DFT results

According to DFT (r2SCAN), Cs₃NaZn₂F₈ (P3̄m1) has an energy offset between the first and second valence bands of 0.00 eV.